Simulation summary

r2SCAN gives an O atom (bonded to 3 Ga at 1.85 to 1.89 Å) in amorphous InGaZnO4 (cooled at 3 K/ps) (defect-free, quenched sample 5) (remark: such values missed their lab check; a learned potential made the glass) a C_Q (e²qQ/h) of ¹⁷O of 5.45 MHz and a ηQ of 0.31.
HSE06 gives interstitial Ta in monoclinic HfO2 (P21/c) (charge +2, spin 1/2, about C1 symmetry, nucleus: O with 4 Hf at 2.13 to 2.25 Å, 3.37 Å from the atom with the most spin) an oxygen-17 hyperfine interaction tensor eigenvalue closest to zero of -8.16 MHz, an intermediate-magnitude principal value of the ¹⁷O hyperfine tensor of -8.32 MHz, a ¹⁷O HFC principal value Aii (greatest in magnitude) of -15.8 MHz and a core contribution to the ¹⁷O Fermi contact term of 1.59 MHz.
ωB97X-D3(BJ) predicts that gaseous Ge(NMe2)3⁻ (singlet, anion of: tris(dimethylamido)germanium) has a distance from the Ge centre to the nearest ligand N atom of 1.942 angstrom, a longest Ge–N distance from the central atom to a ligand of 1.954 angstrom, a smallest ∠(N–Ge–N) of 93 deg and a largest angle subtended at Ge by two N atoms of 105 deg.
r²SCAN+rVV10 gives the reaction Mg* + 2 Cl* + HNMe2(g) → Mg vacancy + MgCl(NMe2)(g) + HCl(g) at a top Mg atom (originally bonded to 5 Cl) on (10-14)-oriented MgCl2 surface (periodic surface cell, 1.56 nm² in area) (remark: this method missed its lab check on which materials etch) an overall reaction energy, normalized per atom removed of 5.03 eV.
LAK ΔSCF on r²SCAN geometries predicts that a-In–Ga–Zn–O with cation ratio In:Ga:Zn = 1:1:2 (defect-free quenched configuration #1) (remark: such values missed their lab check; a learned potential made the glass) has a change in the mean O 1s − In 3d binding energy difference relative to crystalline In2O3 of 0.12 eV, a Δ[EB(O 1s) − EB(Ga 2p)] (mean binding energies, relative to crystalline β-Ga2O3) of -0.20 eV and a change in the mean O 1s − Zn 2p binding energy difference relative to crystalline ZnO of -0.35 eV.
r2SCAN gives an In atom (bonded to 5 O; 3.20 Å from the defect) at an O vacancy holding one H (charge -1; as H on metal; the missing O was bonded to 2 In and 1 Zn; nearest metals In at 1.6 Å, In at 1.8 Å, Zn at 2.3 Å, In at 3.2 Å and In at 3.3 Å) in amorphous ternary oxide containing indium and zinc in a mole ratio of 1 to 1 (remark: such values missed their lab check, which had only other elements; a learned potential made the glass; the structure isn't a minimum in HSE06; it may ionize in a larger cell; metals trap two of the electrons, and in HSE06 such forms are almost never as stable as charge +1) a quadrupole coupling constant C_Q of ¹¹⁵In of 296 MHz and a ηQ of 0.74.
r²SCAN+rVV10 predicts that molybdenum cluster containing 6 atoms, supported on copper(111) (most stable isomer not lying flat on the surface) has a minimum Mo-Mo interatomic distance in the cluster of 2.34 angstrom, a d_min(Cu_surf) of 2.53 angstrom, a Q_Bader of the cluster of 1.25 e, a total Hirshfeld spin moment of the cluster of 1.1 μB and an adhesion energy of the cluster to the support, without cluster relaxation energy (positive = attractive) of 11.51 eV.
RPBE//r²SCAN+rVV10 predicts that the etch step (*O)2SiF2 + HF(g) → (*O)SiF3 + *OH (HF breaking the Si-O back bond; once the site has reacted with 1 HF) on (101)-oriented SiO2 in the alpha-cristobalite phase with 4.9 surface F atoms per nm² (simulation box with 1.63 nm² in-plane area) (remark: not checked against measurements) has a binding energy of the reactant to the surface (negative if bound) of 0.09 eV, a ΔE (separated reactants → product) of 0.14 eV and a reaction energy at the most favourable site found (product relative to separated reactants) of -0.29 eV.
BEEF-vdW on rescaled rev-vdW-DF2 geometries gives one Pt dopant at a first-layer Mo lattice site of the Mo(110) slab (remark: the same calculation in rev-vdW-DF2 missed its lab check on pure metals) an E_sub (Pt replacing Mo, solid Pt and Mo as references) of -0.95 eV and a ΔE_seg (this site minus the equivalent site at 4.4 Å depth) of -1.34 eV.
LAK on r²SCAN geometries gives an In atom (bonded to 5 O; 3.92 Å from the defect) at an O vacancy holding one H (charge +1; as H on metal; the missing O was bonded to 3 In and 1 Ga; nearest metals Ga at 1.7 Å, In at 2.2 Å, In at 2.5 Å, Ga at 3.3 Å and In at 3.4 Å) in amorphous ternary oxide containing indium and gallium in a mole ratio of 3 to 1 (remark: such values missed their lab check, which had only other elements; a learned potential made the glass; the sign means little, as η is near 1) a quadrupole coupling constant C_Q of ¹¹⁵In of 150 MHz.
RPBE//rev-vdW-DF2 gives CH3C(CH3)CH3* decomposition to CH3C(CH2)CH3* + H* over Mo/N-terminated β-Mo2N(001) (remark: not checked against measurements) a ΔE_rxn (species adsorbed separately) of -0.13 eV.
transition-state theory on HSE06-D3(BJ)//r²SCAN+rVV10 gives MoO2Cl2 adsorbed on a full inhibitor layer of (dimethylamino)trimethylsilane (bound by SiMe3(NMe2) → SiC4H12N* + CH3*; 0.9 per nm²) on clean amorphous Al2O3 (surface cell area 1.11 nm², p = 10 Pa) (remark: not checked against measurements; one patch of a glass that a learned potential made; with estimated vibrations) a log10 θeq of the intact molecule at 400 °C, neglecting reactions of -3.2.
rev-vdW-DF2//r²SCAN+rVV10 gives the reaction Al* + 3 F* + N2H4(g) → Al vacancy + AlF3(N2H4)(g) at a top Al atom (originally bonded to 5 F) on 5-fold site of α-AlF3(01-12) (periodic surface cell, 1.92 nm² in area) (remark: not checked against measurements) an overall reaction energy, normalized per atom removed of 3.04 eV.
CCSD(T)//ωB97X-D3(BJ) gives the reaction SeO2F(g) + e⁻ → SeOF(g) + O⁻(g) (remark: not checked against measurements) a thermochemical threshold at 0 K of 1.10 eV.
transition-state theory on RPBE with r²SCAN+rVV10's prefactor predicts that a hydrogen adatom on iridium (111) (remark: the same calculation in r2SCAN+rVV10 missed its lab check on barriers; only a scale, as the barrier is under 3 kT) has an adatom hop rate per path along the easy diffusion direction at 400 °C of 2e+12 s⁻¹.
HSE06 predicts that an oxygen–vacancy defect pair (O_i–V_Si) in diamond cubic silicon (Fd-3m) (most favourable atomic arrangement for each defect charge) has a P_min (q = 0), lowest principal value of the elastic dipole tensor Pij (P > 0 for expansion) of -16.9 eV, a middle principal value of the elastic dipole tensor Pij at q = 0 (positive = expands the crystal) of -15.3 eV and a largest principal value of the elastic dipole tensor in charge state 0 (positive for lattice expansion) of 3.3 eV.
DD-PBE0 on HSE06 geometries gives the silicon self-interstitial (Si_i) in 4H-silicon carbide (4H polytype, charge +3, spin 1/2, about C3v symmetry, nucleus: Si with 4 C at 1.83 to 2.06 Å and 1 Si at 2.36 Å, 2.36 Å from the atom with the most spin, mean of 3 alike) (remark: this charge is never the stable one; the isotropic part lacks core polarization) an isotropic hyperfine constant a(²⁹Si) of -50.7 MHz and an anisotropic part b of the silicon-29 hyperfine interaction (where A∥ = a + 2b) of 0.29 MHz.
ωB97X-D3(BJ) predicts that gaseous SiI(NMe2)2 (name: bis(dimethylamido)iodosilicon) has a zero-point vibrational energy of 4.571 eV.
r²SCAN+rVV10 predicts that a surface Al atom (bonded to 6 Ni and 4 Al, and to As of the adsorbate; level with the adsorbate-free surface's top heavy atom; one of 2 alike) beside reacted AsH3 (split into AsH (on Al and Ni) and 2 × H (on Ni)) on bare NiAl(110) (coverage 1.08 per nm²) (remark: other products may be lower) has a d_min(Al–Ni) of 2.43 angstrom, a maximum Al–Ni bond length of 2.73 angstrom, an Al-Al bond length (min) of 2.88 angstrom, a length of the longest aluminum–aluminum bond of 2.94 angstrom and an Al–As bond length to the adsorbate of 2.49 angstrom.
rev-vdW-DF2//r²SCAN+rVV10 gives the reaction [C6H17N2Si]* + HfCp(OMe)3 → OMe* + [C6H17N2Si]Hf(C5H5)(OMe)2* (HfCp(OMe)3 = (cyclopentadienyl)trimethoxohafnium) at a full inhibitor layer of bis(dimethylamino)dimethylsilane (bound by SiMe2(NMe2)2 → SiC6H17N2* + ½ H2; 1.9 per nm²) on pristine Ru(0001) (1.57 nm² of surface per supercell) (remark: not checked against measurements; from a constrained structure, not a true saddle) a transition-state energy relative to the separated reactants of 2.20 eV and an activation barrier from the adsorbed state of 2.81 eV.
HSE06 (relaxed in HSE06) predicts that nitrogen substituting for oxygen in amorphous indium gallium zinc oxide (In:Ga:Zn = 3:2:1) (O site coordinated by one Ga (1.87 Å), two Zn (2.04, 2.09 Å) and one In (2.10 Å) in the pristine host, Fermi level at CBM, relative to ½N2 and ½O2) (remark: a learned potential made the glass; not checked against measurements, and a related check on crystals missed; one site in one model) has a formation energy in charge state 0 of 5.11 eV and a formation energy in charge state -1 of 3.90 eV.
HSE06 on r²SCAN geometries gives an O atom (bonded to 1 Ga and 3 Zn; to 1 Ga and 2 Zn without the defect; 2.55 Å from the defect) at interstitial H (charge -1; as H on metal; nearest metals Zn at 1.7 Å, Zn at 1.7 Å, Zn at 2.9 Å, Ga at 3.0 Å and Zn at 3.3 Å) in a-In–Ga–Zn–O with cation ratio In:Ga:Zn = 1:3:6 (remark: such values missed their lab check; a learned potential made the glass; usually not the lowest form at this charge; includes a lasting rearrangement of the glass; the sign means little, as η is near 1) a C_Q (e²qQ/h) of ¹⁷O of 2.50 MHz.
CCSD(T)//ωB97X-D3(BJ) gives the gas-phase dissociation Si(OEt) → Si + OEt (remark: not checked against measurements; a structure keeps a stray imaginary mode) a bond cleavage energy at 0 K of 4.55 eV.
r²SCAN+rVV10 gives a shorted capacitor of tetragonal (P4mm) PbTiO3 (001) between Pt(001) electrodes (17 cation planes thick, ending in PbO, fcc Pt strained to fit the film, abrupt single-domain model, with Ca in place of all the outermost cations at its top interface, polarized toward the top interface) (remark: not checked against measurements; carriers spilled into the film in r2SCAN+rVV10, so barriers and fields reflect a pinned band edge, not the interface) an electric field across the film thickness (negative when opposing the polarisation) of -4.4 MV/cm.
PBEsol on r²SCAN+rVV10 geometries predicts that rutile TiO2 with 2 Ga for Ti and 2 Cl for O in 8 formula units (lowest arrangement found, stress-free, space group Cm, the ideal rutile cell's axes a ≤ b) (remark: not checked against measurements) has an avg. Ti Born effective charge (BEC, aa component) of 4.91 e, an average Ti Born charge Z* parallel to b of 4.91 e, a mean Born effective charge Z*cc of Ti of 6.52 e, an avg. Ga Born effective charge (BEC, aa component) of 3.92 e, an average Ga Born charge Z* parallel to b of 3.92 e and a mean Born effective charge Z*cc of Ga of 3.78 e.
rev-vdW-DF2 predicts that Al(CH3)2BrCl on the Al-terminated (110) surface of Al3Ta has a q_Bader(ads) of -0.91 e, an adsorption-induced work function shift Δφ for a surface area of 1.4 nm² per adsorbate of 0.35 eV and a highest-frequency harmonic mode of the adsorbate of 3012 cm^-1.
PBE0-D3(BJ)/SMD//B3LYP-D4 gives Ge-H bond oxidation by aqueous HO2⁻ (SiGe cluster model Ge(SiH3)(OH)2-H) (+3 explicit H₂O, c(etchant) = 1 mol/L, stepwise oxidation, alternative to the most favorable path found) (remark: this method missed its lab check; ωB97M-V's barriers for Ge and SiGe are far above those from measured etch rates) a free energy of activation ΔG_act (25 °C, max. rise from reactants or any prior minimum) of 90.2 kJ mol⁻¹.
ωB97M-V without VV10//ωB97X-D3(BJ) predicts that gaseous RhOI2 (name: diiodooxorhodium) has a molecular dipole moment of 0.38 D.
r²SCAN+rVV10 predicts that the P21/c monoclinic phase of Hf0.5Zr0.5O2 with Y dopants on 6.25% of cation sites and Ta co-dopants on 6.25% (Hf14Zr14Y2Ta2O64 SQS supercell, one configuration, matched to the polar phase's (001) plane at 0% biaxial strain, own lowest-energy orientation) (remark: not checked against measurements) has a shortest cell edge in the pseudocubic setting of 5.050 angstrom, an intermediate pseudocubic lattice constant of 5.255 angstrom and a longest pseudocubic lattice parameter of 5.264 angstrom.
r²SCAN+rVV10//rev-vdW-DF2 predicts that the reaction Ir(acac)* + H* → Ir* + Hacac* on Si-terminated IrSi(011) (axes b < a < c) (Hacac: acetylacetone (enol), acac: acetylacetonate) (remark: this method puts whole depositions too far uphill) has a ΔE_rxn (species adsorbed separately) of 0.72 eV.
harmonic transition-state theory on r²SCAN+rVV10//rev-vdW-DF2 gives H atom transfer from adsorbed SiHF to the Si-terminated C54-TiSi2(111) surface, leaving SiF* (remark: the same calculation in rev-vdW-DF2 missed its lab check on barriers; the surface itself rearranges) a base-10 logarithm of the forward reaction rate constant in s⁻¹ at 200 °C of 6.5, a base-10 logarithm of the forward reaction rate constant in s⁻¹ at 300 °C of 7.5, a base-10 logarithm of the forward reaction rate constant in s⁻¹ at 400 °C of 8.3 and a log10 of the backward rate constant in site⁻¹ s⁻¹ at 300 °C and unit coverages of 9.6.
r2SCAN gives Al-doped 3C-SiC (F-43m, 7.6×10²⁰ cm⁻³, 1.56% of C sites substituted) (neutral dopants arranged periodically, fixed undoped r2SCAN cell, without spin-orbit interaction) (remark: not checked against measurements) a CBM weight on Al of 1.4 % and a CBM spin splitting (minority − majority) of 0.012 eV.